{"compound": "(-111) facet of monoclinic ZrO2 hydroxylated to 4.5 bridging OH sites per nm²", "system": "band of the O-H stretch of hydrogen-bonded OH bonded to two Zr (one mode per cell) at the reacting site before the step O-H* + O-HfCl3* → (O)2HfCl2* + HCl (earlier: HfCl4 binds at O-H and loses Cl as HCl), cell area 1.3 nm²", "method": "DFT (PBEsol)", "remark": "such values missed their lab check in r2SCAN+rVV10", "ω_harm [cm-1]": 3439}
{"compound": "α-cristobalite SiO2(101) with a single-silanol density of 4.9 nm⁻²", "system": "those unreacted O-H bonds that were held in place (2 per cell) around the step O-HfCl3* + glycol → O-HfCl2(OCH2CH2OH)* + HCl (earlier: HfCl4 binds at O-H and loses Cl as HCl), cell area 1.6 nm²", "method": "finite-field PBEsol", "remark": "not checked against measurements; another conformer than in r2SCAN+rVV10; each bond is taken as a local mode", "total IR intensity of their stretching modes before the reaction step (electric field normal to the surface) [km/mol]": 21}
{"compound": "the gas-phase dissociation NbF5(SMe2)⁺ (in loosely held pieces) → NbF5⁺ + Me2S", "method": "ωB97M-V//ωB97X-D3(BJ)", "remark": "not checked against measurements", "E_diss at 0 K [eV]": 5.00}
{"compound": "2H-WS2", "space_group": "#194", "system": "(V_S + C_S) complex, 2H polytype, at the measured lattice, charge 0, C3v symmetry, local vibrational mode: the highest of 2, 2-fold degenerate", "method": "RPBE", "harmonic vibrational wavenumber [cm-1]": 763}
{"compound": "tetragonal (P42/nmc) phase of ZrO2 doped with Al on 12.5% of cation sites, with 3.12% of the O sites vacant for charge compensation", "system": "εxx = εyy = 0% referred to the polar phase's (111) plane, this phase's own lowest-energy orientation, one SQS realization, Zr28Al4O62", "method": "DFT (LDA)", "remark": "not checked against measurements; the tetragonal cell is distorted, and is tetragonal only on average", "shortest pseudocubic lattice parameter [Å]": 5.000, "intermediate pseudocubic lattice constant [Å]": 5.037, "largest pseudocubic lattice parameter [Å]": 5.120}
{"compound": "amorphous Ga-Zn oxide (Ga:Zn = 1:1)", "system": "O atom (bonded to 4 Zn; 3.30 Å from the defect) at interstitial H (charge -1; as H on metal; nearest metals Ga at 1.6 Å, Ga at 2.5 Å, Zn at 2.7 Å, Ga at 2.8 Å and Zn at 3.0 Å)", "method": "LAK on r2SCAN geometries", "remark": "such values missed their lab check; a learned potential made the glass; usually not the lowest form at this charge; includes a lasting rearrangement of the glass", "¹⁷O quadrupolar coupling constant C_Q [MHz]": 1.52}
{"compound": "bare Si0.5Ge0.5(100), with buckled dimers (p(2×2))", "system": "Cl atom (bonded to Mo, and to Si of the surface) of intact adsorbed MoO2Cl2, coverage 0.82 per nm²", "method": "HSE06 ΔSCF on r2SCAN+rVV10 geometries", "remark": "not checked against measurements; one random arrangement of the alloy; at best metastable, as a reacted form is lower; less sure, as electrons probably drifted into a level that the hole pulls down", "Cl 2p3/2 core-level shift (CLS) from the line of Cl bound to Mo in gas-phase MoO2Cl2 [eV]": -2.04}
{"compound": "SiH2Cl on NiSi(111) with mixed Ni/Si termination and a dmap precoverage of 1.9 per nm²", "system": "1.54 nm² cell, dmap: 1-dimethylamino-2-propoxide", "method": "RPBE//rev-vdW-DF2", "remark": "the same calculation in rev-vdW-DF2 missed its lab check on clean surfaces; the layer has a lower arrangement that the search missed; the clean surface's cell may differ in width", "change in adsorbate binding energy from the clean surface (positive = weakened, negative = strengthened) [eV]": 0.32}
{"compound": "non-crystalline In–Ga–Zn oxide with [In]:[Ga]:[Zn] = 2:1:3", "system": "Zn atom (neighbours O at 1.91, 1.93, 1.99 and 2.01 Å; nearest metal Zn at 2.95 Å; 3.49 Å from the defect) at an O vacancy (charge +2; the missing O was bonded to 2 In and 2 Zn; nearest metals Zn at 1.8 Å, In at 2.6 Å, Zn at 2.6 Å, In at 2.7 Å and In at 3.4 Å)", "method": "HSE06 on r2SCAN geometries", "remark": "such values missed their lab check; a learned potential made the glass; includes a lasting rearrangement of the glass", "⁶⁷Zn C_Q [MHz]": -22.6, "asymmetry parameter η of the electric field gradient tensor": 0.30}
{"compound": "polar Pca2₁ Hf0.5Zr0.5O2 containing Sr on 3.12% of cation sites together with compensating O-site vacancies on 1.56% of O sites", "system": "εxx = εyy = +2% referred to the polar phase's (001) plane, this phase's own lowest-energy orientation, one SQS realization, Zr16Hf15SrO63", "method": "DFT (r2SCAN)", "remark": "not checked against measurements", "shortest pseudocubic lattice parameter [Å]": 5.007, "intermediate pseudocubic lattice constant [Å]": 5.158, "largest pseudocubic lattice parameter [Å]": 5.383}
{"compound": "zircon-type ZrSiO4", "system": "Y_Zr, charge +1, spin 1, about C1 symmetry, nucleus: O with 1 Si at 1.66 Å and 2 Zr at 2.22 to 2.28 Å, 2.45 Å from the atom with the most spin", "method": "r2SCAN on HSE06 geometries", "remark": "in a test radical the isotropic part was over 25% off the all-electron value", "a_iso(¹⁷O) [MHz]": -21.6, "¹⁷O anisotropic HFCC A_aniso (A∥ = A_iso + 2A_aniso) [MHz]": -21.0}
{"compound": "clean AlAs(001)-c(4×4)β surface", "system": "reaction Sb2(g) → Sb2* (adsorption of a growth species), 1.28 nm² supercell", "method": "RPBE//r2SCAN+rVV10", "remark": "not checked against measurements; a bond of the slab itself opens; includes a rearrangement of the surface", "E_ads (negative = bound) [eV]": -0.84}
{"compound": "the reaction SiBr3Cl* → SiBr3* + Cl* on Si-terminated hexagonal MoSi2(10-11)", "method": "harmonic transition-state theory on RPBE//rev-vdW-DF2", "remark": "the surface itself rearranges", "log10 of the reverse reaction rate per site in s⁻¹ at unit coverages and 300 °C": 0.9, "base-10 logarithm of the reactive sticking coefficient at 300 °C": -17.4}
{"compound": "amorphous HfO2 with 6.7 OH groups/nm²", "system": "surface Hf atom (bonded to 6 O, and to Cl of the adsorbate; 1.3 Å below the adsorbate-free surface's top heavy atom) beside reacted SiH3Cl (split into SiH3 (on O) and Cl (on Hf)), surface concentration Γ = 0.84 nm⁻²", "method": "HSE06 ΔSCF on r2SCAN+rVV10 geometries", "remark": "its lab check passed, but had no case like this; one small patch, and a learned potential made the glass; other products may be lower; less sure for a transition metal in a compound", "Hf 4f7/2 core-level shift with respect to the substrate line [eV]": 0.94}
{"compound": "dissociation of one N(CH3)2 ligand from adsorbed Mo((CH3)3CN)2(N(CH3)2)2, giving Mo((CH3)3CN)2(N(CH3)2)* and N(CH3)2*, on Mo(110) at a CO precoverage of 4.6 nm⁻²", "system": "surface cell area 1.75 nm²", "method": "r2SCAN+rVV10//rev-vdW-DF2", "remark": "the same calculation in rev-vdW-DF2 missed its lab check on clean surfaces' barriers", "barrier height from the adsorbed reactant to the transition state [eV]": 0.73, "ΔETS relative to the clean surface (gas-phase reference for both) [eV]": 0.17}
{"compound": "bare (100) surface of MgO", "system": "ordered monolayer of the thiol C4H10S (R-SH → RS* + H*, R = butyl, H* on a surface anion), Γ = 3.25 molecules nm⁻², 2/cell", "method": "rev-vdW-DF2", "remark": "protons moved, so the layer isn't quite the equation's product", "total number of gauche linkages in the tails [per cell]": 0, "mean number of adsorbate–substrate bonds [per molecule]": 1, "mean bond length between adsorbate S and surface Mg [Å]": 2.71}
{"compound": "amorphous InGaO_x (In/Ga = 1/1)", "system": "O atom (neighbours Ga at 1.84 Å (which has 4 O), Ga at 1.86 Å (4 O), In at 2.16 Å (5 O); 3.61 Å from the defect) at an O vacancy (charge +2; the missing O was bonded to 1 In and 2 Ga; nearest metals Ga at 1.8 Å, In at 1.9 Å, Ga at 2.9 Å, Ga at 3.2 Å and In at 3.7 Å), 1 eV broadening, energies calibrated against the measured ZnO peak", "method": "r2SCAN with a full core hole", "remark": "such values missed their lab check; a learned potential made the glass", "onset energy of the oxygen K-edge NEXAFS spectrum at the 0.25 Mb level [eV]": 532.42, "centroid energy of the O K-edge absorption spectrum between 528 and 548 eV [eV]": 538.82, "location of the 1st of 3 maxima in the O K-edge absorption cross-section [eV]": 534.0, "photon energy of O K-edge absorption peak 2 of 3 [eV]": 537.2, "O K-edge photoabsorption peak location (no. 3 of 3) [eV]": 539.4}
{"compound": "subsurface interstitial H under the stepped Ru(10-15) surface", "system": "the most weakly bound atom of an adsorbed layer of 9.9 H atoms/nm² (10 per cell), with the others left on the surface, most stable site up to 2.15 Å deep", "method": "rev-vdW-DF2", "smallest of the three hydrogen vibration frequencies in the rigid-lattice approximation [cm-1]": 786, "H vibrational frequency (second highest of three modes, frozen lattice) [cm-1]": 867, "H vib. freq. (fixed host, max. of 3 modes) [cm-1]": 1002}
{"compound": "heavily thallium-doped InP (F-43m, 1.2×10²¹ dopant atoms/cm³ on 6.25% of the indium sites)", "system": "neutral dopant repeated periodically, cell clamped at the dopant-free r2SCAN+rVV10 lattice, SO coupling ignored", "method": "HSE06 on r2SCAN geometries", "remark": "this method missed its lab check", "calculated change in Eg with doping (host-like valence edge to host-like conduction edge) [eV]": -0.110}
{"compound": "non-crystalline In–Ga–Zn oxide with [In]:[Ga]:[Zn] = 2:3:1", "system": "metal with a share of the trapped electrons at interstitial H (charge -1; with two electrons trapped on metals)", "method": "LAK ΔSCF on r2SCAN geometries", "remark": "not checked against measurements; a learned potential made the glass; without the cell's charged background, about 0.2 eV higher per unit of positive charge; some sites may ionize in a larger cell; some sites include a lasting rearrangement of the glass; most sites are probably less stable than at charge +1", "Zn 2p core-level shift (CLS) averaged over 4 Zn sites and referenced to the mean Zn binding energy in the defect-free film [eV]": -0.46, "lower end of the range of Zn 2p binding-energy shifts ΔEb at 4 Zn sites (zero at the Zn mean of the film without defects) [eV]": -0.75, "Zn 2p binding energy minus its mean over Zn atoms in the defect-free film, highest of 4 sites where the atom in question is Zn [eV]": 0.14}
{"compound": "bare Ta(110)", "system": "surface Ta atom (bonded to 10 Ta, and to 3 C of the adsorbate; 0.2 Å above the adsorbate-free surface's top heavy atom) beside the adsorbed product of the step RuCp2 → Ru(C5H5)* + C5H5*, coverage 0.81 per nm²", "method": "r2SCAN ΔSCF on r2SCAN+rVV10 geometries", "remark": "its lab check passed, but had no case like this; the product may have lower forms", "Ta 4f7/2 binding energy (referenced to the Fermi level, calibrated to one measured line) [eV]": 22.05, "Ta 4f7/2 core-level shift with respect to the substrate line [eV]": 0.48, "initial-state Ta 4f7/2 chemical shift referenced to the substrate signal [eV]": 0.48, "final-state (screening) contribution to the Ta 4f7/2 binding energy shift from the substrate line [eV]": 0.00}
{"compound": "bcc W Σ9 (221)[1-10] symmetrical tilt grain boundary containing Si", "system": "solute coverage 1.11 atoms/nm²", "method": "RPBE", "remark": "the same calculation in r2SCAN missed its lab check", "segregation energy at the most stable site, relative to the most stable site in bulk W (negative = bound) [eV]": -1.97}
{"compound": "amorphous GaZnO_x (Ga/Zn = 1/2)", "system": "Zn atom (bonded to 4 O; 3.40 Å from the defect) at interstitial H (charge -1; as a hydroxyl; nearest metals Zn at 2.4 Å, Zn at 2.4 Å, Zn at 2.4 Å, Zn at 2.7 Å and Ga at 2.9 Å)", "method": "DFT (r2SCAN)", "remark": "such values missed their lab check; a learned potential made the glass; it may ionize in a larger cell; metals trap two of the electrons, and in HSE06 such forms are almost never as stable as charge +1; includes a lasting rearrangement of the glass", "⁶⁷Zn C_Q [MHz]": 14.2, "asymmetry parameter η of the electric field gradient tensor": 0.60}
{"compound": "amorphous InZnO_x (In/Zn = 1/2)", "system": "Zn atom (bonded to 4 O; 2.29 Å from the defect) at an O vacancy with two H 4.1 and 4.2 Å away (charge 0; as two H on metals; the missing O was bonded to 4 In; the metals nearest to the vacant site are In at 2.3 Å, In at 2.6 Å, In at 2.6 Å, In at 2.8 Å and Zn at 3.0 Å)", "method": "HSE06 on r2SCAN geometries", "remark": "such values missed their lab check; a learned potential made the glass; the sign means little, as η is near 1", "⁶⁷Zn C_Q [MHz]": -24.9}
{"compound": "GaN", "system": "(Sn_Ga + Fe_Ga) complex, charge +1, spin 5/2, about Cs symmetry, nucleus: N with 2 Ga at 1.96 Å, 1 Fe at 1.99 Å and 1 Sn at 2.04 Å, 1.99 Å from the atom with the most spin", "method": "hybrid DFT (HSE06)", "site-projected net spin of p character (PAW sphere) [electrons]": 0.084}
{"compound": "H2O adsorbed on Al-terminated Ni2Al3(10-11)", "method": "rev-vdW-DF2", "change in zero-point vibrational energy (ZPVE) upon adsorption [eV]": 0.07, "total net Bader charge summed over the adsorbate atoms [e]": -0.14, "Δφ on adsorption at 1.21 nm² per adsorbate [eV]": -0.35, "highest harmonic wavenumber of the adsorbate [cm-1]": 3565}
{"compound": "gaseous CoCp(C2Me2)", "system": "name: (2-butyne)(cyclopentadienyl)cobalt", "method": "ωB97X-D3(BJ)", "remark": "a ground state's spin is unsure", "shortest Co–C bond length (central atom to ligand) [Å]": 1.904, "longest center-to-ligand Co–C distance [Å]": 2.287, "C2Me2-Co-Cp angle [degrees]": 179}
{"compound": "aqueous-phase F⁻ + SiF3-SiF3 step cleaving the Si-Si bond (cluster representation of silicon)", "system": "explicit solvation by 3 further H2O, 1 mol dm⁻³ etchant, by an associative mechanism", "method": "LC-ωPBE-D3(BJ)/SMD//B3LYP-D4", "remark": "this method missed its lab check; in ωB97M-V/SMD it lies below a neighboring minimum, so is no barrier from that side", "Gibbs free energy of the fourth transition state (H transfer) relative to the separated reactants at 25 °C [kJ/mol]": -34.4, "Gibbs energy of the fifth transition state relative to the separated reactants (Si-O forms and 2 H transfers, 25 °C) [kJ/mol]": -32.4}
{"compound": "AlN", "system": "(V_N + Zn_Al) complex, charge +1, spin 1/2, about Cs symmetry, nucleus: Al with 4 N at 1.88 to 1.91 Å, 2.99 Å from the atom with the most spin, mean of 2 alike", "method": "hybrid DFT (HSE06)", "quadrupole coupling constant CQ(²⁷Al) [MHz]": -2.87, "ηQ": 0.86, "atomic spin population (Voronoi partitioning) [electrons]": 0.003, "atomic s spin population ρs (PAW sphere) [electrons]": 0.001, "site-projected net spin of p character (PAW sphere) [electrons]": 0.001}
{"compound": "Nb_W in a-Ta40W35Si25", "system": "mean value over the sites sampled", "method": "DFT (r2SCAN)", "remark": "a learned potential made the glass", "QTAIM charge of Nb [e]": 0.57, "QTAIM atomic volume of Nb [Å³]": 14.9, "Nb magmom [μB]": 0, "shortest interatomic distance from Nb [Å]": 2.50}
{"compound": "reaction Cu(dmap)2* + H* → Cu(dmap)* + Hdmap* on Al-terminated θ-CuAl2(001) precovered with 16.4 H per nm²", "system": "1.83 nm² cell, Hdmap: 1-dimethylamino-2-propanol, dmap: 1-dimethylamino-2-propoxide", "method": "harmonic transition-state theory on optB88-vdW//rev-vdW-DF2", "remark": "the same calculation in rev-vdW-DF2 missed its lab check on clean surfaces' barriers; the surface itself rearranges; a bond is so stretched that an adsorbate may be little more than its pieces; the layer rearranges into a higher form than its reference, and a lower one may exist; an adsorbed state may be short-lived; it may split as it lands; the barrier may be far too high, as the path may not begin at the reactant's lowest pose; may include a further rebuilding of the surface; may be too fast, as any rise to the separated fragments isn't counted", "log10 of the forward rate coefficient in s⁻¹ per surface site at 200 °C, for unit coverages of the reactants": -24.3, "log10 of the forward rate coefficient in s⁻¹ per surface site at 300 °C, for unit coverages of the reactants": -17.8, "log10 of the forward rate coefficient in s⁻¹ per surface site at 400 °C, for unit coverages of the reactants": -13.2}
{"compound": "amorphous InGaO_x (In/Ga = 1/5)", "system": "O atom (bonded to 1 In and 2 Ga; 3.73 Å from the defect) at interstitial H (charge +1; as a hydroxyl; nearest metals Ga at 2.4 Å, Ga at 2.6 Å, Ga at 2.9 Å, Ga at 2.9 Å and In at 3.1 Å)", "method": "DFT (r2SCAN)", "remark": "not checked against measurements; a learned potential made the glass; includes a lasting rearrangement of the glass; without the cell's charged background, about 0.2 eV higher per unit of positive charge; with the core hole its sign may differ", "O 1s binding energy shift without final-state effects, relative to the O average in the defect-free film [eV]": -0.37, "O 1s binding energy shift without final-state effects, relative to the same atom in the absence of the defect [eV]": 0.09}